Simulation summary

Calculations on GaZr4S8 in F-43m with r²SCAN yield a bare conduction-electron plasma energy Ep of 2.90 eV, a lowest-energy plasmon of 1.49 eV, a width of the transparency window above the plasmon of 0.00 eV, a total solar absorptance of an opaque surface of 65 %, a luminous transmittance T_lum for a 10 nm thin film of 83 % and a mean ε2 over 800–2500 nm (interband only, no Drude term) of 8.5.
With r²SCAN, we obtain for CaAcZn2 in Fm-3m a bare conduction-electron plasma energy Ep of 4.69 eV, a lowest-energy plasmon of 11.34 eV, a Q_LSP (−ε′/ε″) at 633 nm of 0.16, a total solar absorptance of an opaque surface of 36 %, a luminous transmittance T_lum for a 10 nm thin film of 21 % and a mean ε2 over 800–2500 nm (interband only, no Drude term) of 30.
Calculations on Zr2AlSi2 in C2/c with r²SCAN yield a bare conduction-electron plasma energy Ep of 3.96 eV, a smallest principal Drude plasma energy ħω_p of 3.74 eV, a lowest-energy plasmon of 17.69 eV, a total solar absorptance of an opaque surface of 44 %, a luminous transmittance T_lum for a 10 nm thin film of 24 % and a width of the hyperbolic region of 0.00 eV.
With r²SCAN, we obtain for Mg4AuGa3 in P4/mmm a bare conduction-electron plasma energy Ep of 8.81 eV, a lowest-energy plasmon of 13.20 eV, a Q_LSP (−ε′/ε″) at 633 nm of 4.7, a total solar absorptance of an opaque surface of 12 %, a luminous transmittance T_lum for a 10 nm thin film of 35 % and a width of the hyperbolic region of 0.00 eV.
Calculations on Au6ZnIn in Fmmm with r²SCAN yield a bare conduction-electron plasma energy Ep of 8.12 eV, a smallest principal Drude plasma energy ħω_p of 7.60 eV, a Q_LSP (−ε′/ε″) at 633 nm of 2.2, a total solar absorptance of an opaque surface of 19 %, a luminous transmittance T_lum for a 10 nm thin film of 44 % and a width of the hyperbolic region of 0.00 eV.
Calculations on Y4O in Pm-3m with r²SCAN yield a bare conduction-electron plasma energy Ep of 2.24 eV, a lowest-energy plasmon of 11.89 eV, a Q_LSP (−ε′/ε″) at 633 nm of 0.05, a total solar absorptance of an opaque surface of 46 %, a luminous transmittance T_lum for a 10 nm thin film of 33 % and a mean ε2 over 800–2500 nm (interband only, no Drude term) of 30.
Calculations on ZrAl3-type Pd3In with r²SCAN yield a bare conduction-electron plasma energy Ep of 3.26 eV, a smallest principal Drude plasma energy ħω_p of 3.14 eV, a Q_LSP (−ε′/ε″) at 633 nm of 0.57, a total solar absorptance of an opaque surface of 34 %, a luminous transmittance T_lum for a 10 nm thin film of 23 % and a width of the hyperbolic region of 0.00 eV.
Calculations on CaZn9Al2 in I41/amd with r²SCAN yield a bare conduction-electron plasma energy Ep of 4.49 eV, a smallest principal Drude plasma energy ħω_p of 3.99 eV, a lowest-energy plasmon of 12.85 eV, a Q_LSP (−ε′/ε″) at 633 nm of 0.50, a total solar absorptance of an opaque surface of 26 % and a luminous transmittance T_lum for a 10 nm thin film of 10 %.
Calculations on BaMg2Si2 in P4/nmm with r²SCAN yield a bare conduction-electron plasma energy Ep of 3.13 eV, a smallest principal Drude plasma energy ħω_p of 0.70 eV, a lowest-energy plasmon of 12.05 eV, a total solar absorptance of an opaque surface of 55 %, a luminous transmittance T_lum for a 10 nm thin film of 26 % and a width of the hyperbolic region of 0.19 eV.
With r²SCAN, we obtain for CaAg6Sn6 in Immm a bare conduction-electron plasma energy Ep of 4.85 eV, a smallest principal Drude plasma energy ħω_p of 4.11 eV, a lowest-energy plasmon of 11.52 eV, a Q_LSP (−ε′/ε″) at 633 nm of 0.57, a total solar absorptance of an opaque surface of 28 % and a luminous transmittance T_lum for a 10 nm thin film of 17 %.
With r²SCAN, we obtain for Ag5AsO6 in C2/m a bare conduction-electron plasma energy Ep of 1.41 eV, a smallest principal Drude plasma energy ħω_p of 1.25 eV, a total solar absorptance of an opaque surface of 68 %, a luminous transmittance T_lum for a 10 nm thin film of 75 %, a width of the hyperbolic region of 0.30 eV and a mean ε2 over 800–2500 nm (interband only, no Drude term) of 14.
Calculations on Ba2Pd2Ga in R-3m with r²SCAN+rVV10 yield a bare conduction-electron plasma energy Ep of 3.78 eV, a smallest principal Drude plasma energy ħω_p of 1.88 eV, a lowest-energy plasmon of 6.91 eV, a Q_LSP (−ε′/ε″) at 633 nm of 0.32, a total solar absorptance of an opaque surface of 45 % and a luminous transmittance T_lum for a 10 nm thin film of 47 %.
With r²SCAN, we obtain for Zr6RhSe2 in P-62m a bare conduction-electron plasma energy Ep of 3.24 eV, a smallest principal Drude plasma energy ħω_p of 1.88 eV, a lowest-energy plasmon of 11.70 eV, a Q_LSP (−ε′/ε″) at 633 nm of 0.08, a total solar absorptance of an opaque surface of 39 % and a luminous transmittance T_lum for a 10 nm thin film of 20 %.
Calculations on La4Ni3C5 in C2/m with r²SCAN yield a bare conduction-electron plasma energy Ep of 2.06 eV, a smallest principal Drude plasma energy ħω_p of 1.35 eV, a lowest-energy plasmon of 12.19 eV, a total solar absorptance of an opaque surface of 50 %, a luminous transmittance T_lum for a 10 nm thin film of 37 % and a width of the hyperbolic region of 0.00 eV.
With r²SCAN, we obtain for CaVRh2 in P4/mmm a bare conduction-electron plasma energy Ep of 3.68 eV, a smallest principal Drude plasma energy ħω_p of 3.45 eV, a lowest-energy plasmon of 10.59 eV, a total solar absorptance of an opaque surface of 42 %, a luminous transmittance T_lum for a 10 nm thin film of 14 % and a width of the hyperbolic region of 0.00 eV.
Calculations on La2NiPdN in P4/mmm with r²SCAN yield a bare conduction-electron plasma energy Ep of 3.96 eV, a smallest principal Drude plasma energy ħω_p of 3.68 eV, a lowest-energy plasmon of 7.62 eV, a total solar absorptance of an opaque surface of 50 %, a luminous transmittance T_lum for a 10 nm thin film of 28 % and a width of the hyperbolic region of 0.00 eV.
Calculations on Ca3NiAl3Si2 in P-62m with r²SCAN yield a bare conduction-electron plasma energy Ep of 3.28 eV, a smallest principal Drude plasma energy ħω_p of 2.71 eV, a lowest-energy plasmon of 13.91 eV, a total solar absorptance of an opaque surface of 48 %, a luminous transmittance T_lum for a 10 nm thin film of 21 % and a width of the hyperbolic region of 0.00 eV.
With r²SCAN, we obtain for Ag2Au9Ga4 in P-3m1 a bare conduction-electron plasma energy Ep of 6.77 eV, a smallest principal Drude plasma energy ħω_p of 4.89 eV, a Q_LSP (−ε′/ε″) at 633 nm of 1.7, a total solar absorptance of an opaque surface of 21 %, a luminous transmittance T_lum for a 10 nm thin film of 35 % and a width of the hyperbolic region of 0.00 eV.
With r²SCAN, we obtain for Y4Ni3Ge in Pmm2 a bare conduction-electron plasma energy Ep of 2.90 eV, a smallest principal Drude plasma energy ħω_p of 1.64 eV, a lowest-energy plasmon of 13.68 eV, a Q_LSP (−ε′/ε″) at 633 nm of 0.25, a total solar absorptance of an opaque surface of 42 % and a luminous transmittance T_lum for a 10 nm thin film of 27 %.
With r²SCAN, we obtain for BaRhSn2Ge in I4mm a bare conduction-electron plasma energy Ep of 3.75 eV, a smallest principal Drude plasma energy ħω_p of 3.53 eV, a lowest-energy plasmon of 12.83 eV, a total solar absorptance of an opaque surface of 42 %, a luminous transmittance T_lum for a 10 nm thin film of 28 % and a width of the hyperbolic region of 0.00 eV.
Calculations on Ba2NiPd3Sb4 in P-4m2 with r²SCAN yield a bare conduction-electron plasma energy Ep of 3.94 eV, a smallest principal Drude plasma energy ħω_p of 1.55 eV, a lowest-energy plasmon of 12.14 eV, a Q_LSP (−ε′/ε″) at 633 nm of 0.36, a total solar absorptance of an opaque surface of 45 % and a luminous transmittance T_lum for a 10 nm thin film of 49 %.
Calculations on Nb2Ru5ZnB2 in P4/mbm with r²SCAN yield a bare conduction-electron plasma energy Ep of 3.77 eV, a smallest principal Drude plasma energy ħω_p of 2.46 eV, a lowest-energy plasmon of 15.06 eV, a total solar absorptance of an opaque surface of 44 %, a luminous transmittance T_lum for a 10 nm thin film of 15 % and a width of the hyperbolic region of 0.00 eV.
With r²SCAN, we obtain for Ag2Zn9Al in P4/mmm a bare conduction-electron plasma energy Ep of 8.46 eV, a smallest principal Drude plasma energy ħω_p of 7.21 eV, a lowest-energy plasmon of 11.68 eV, a Q_LSP (−ε′/ε″) at 633 nm of 2.8, a total solar absorptance of an opaque surface of 13 % and a luminous transmittance T_lum for a 10 nm thin film of 22 %.
With r²SCAN, we obtain for AcMgHgH in P4/nmm a bare conduction-electron plasma energy Ep of 4.73 eV, a smallest principal Drude plasma energy ħω_p of 3.09 eV, a lowest-energy plasmon of 8.94 eV, a total solar absorptance of an opaque surface of 41 %, a luminous transmittance T_lum for a 10 nm thin film of 24 % and a width of the hyperbolic region of 0.00 eV.
Calculations on Ti4GeC2Bi in P-6m2 with r²SCAN yield a bare conduction-electron plasma energy Ep of 4.96 eV, a smallest principal Drude plasma energy ħω_p of 2.38 eV, a lowest-energy plasmon of 16.87 eV, a total solar absorptance of an opaque surface of 43 %, a luminous transmittance T_lum for a 10 nm thin film of 27 % and a width of the hyperbolic region of 0.00 eV.
Calculations on Ca2PdAu3Zn4 in P-4m2 with r²SCAN yield a bare conduction-electron plasma energy Ep of 4.82 eV, a smallest principal Drude plasma energy ħω_p of 4.58 eV, a lowest-energy plasmon of 8.59 eV, a Q_LSP (−ε′/ε″) at 633 nm of 1.0, a total solar absorptance of an opaque surface of 26 % and a luminous transmittance T_lum for a 10 nm thin film of 34 %.
With r²SCAN, we obtain for Sc6PtAl5 in Cmmm a bare conduction-electron plasma energy Ep of 2.36 eV, a smallest principal Drude plasma energy ħω_p of 2.17 eV, a lowest-energy plasmon of 14.23 eV, a Q_LSP (−ε′/ε″) at 633 nm of 0.06, a total solar absorptance of an opaque surface of 43 % and a luminous transmittance T_lum for a 10 nm thin film of 23 %.
Calculations on Y2Cu3Zn2 in C2/m with r²SCAN yield a bare conduction-electron plasma energy Ep of 4.25 eV, a smallest principal Drude plasma energy ħω_p of 3.24 eV, a lowest-energy plasmon of 13.13 eV, a Q_LSP (−ε′/ε″) at 633 nm of 0.55, a total solar absorptance of an opaque surface of 34 % and a luminous transmittance T_lum for a 10 nm thin film of 33 %.
Calculations on ScIr2Si2 in I4/mmm with r²SCAN yield a bare conduction-electron plasma energy Ep of 4.51 eV, a smallest principal Drude plasma energy ħω_p of 3.94 eV, a lowest-energy plasmon of 19.14 eV, a total solar absorptance of an opaque surface of 47 %, a luminous transmittance T_lum for a 10 nm thin film of 30 % and a width of the hyperbolic region of 0.00 eV.
With r²SCAN+rVV10, we obtain for La2AsTe in P4/mmm a bare conduction-electron plasma energy Ep of 4.03 eV, a smallest principal Drude plasma energy ħω_p of 3.98 eV, a lowest-energy plasmon of 1.28 eV, a width of the transparency window above the plasmon of 0.14 eV, a total solar absorptance of an opaque surface of 62 % and a luminous transmittance T_lum for a 10 nm thin film of 54 %.
Calculations on Sc3Mg2Pd4 in P-3m1 with r²SCAN yield a bare conduction-electron plasma energy Ep of 3.64 eV, a smallest principal Drude plasma energy ħω_p of 3.20 eV, a lowest-energy plasmon of 11.37 eV, a Q_LSP (−ε′/ε″) at 633 nm of 0.51, a total solar absorptance of an opaque surface of 37 % and a luminous transmittance T_lum for a 10 nm thin film of 42 %.
With r²SCAN, we obtain for Y4NiAl in P21/m a bare conduction-electron plasma energy Ep of 2.09 eV, a smallest principal Drude plasma energy ħω_p of 1.82 eV, a lowest-energy plasmon of 12.61 eV, a Q_LSP (−ε′/ε″) at 633 nm of 0.05, a total solar absorptance of an opaque surface of 44 % and a luminous transmittance T_lum for a 10 nm thin film of 27 %.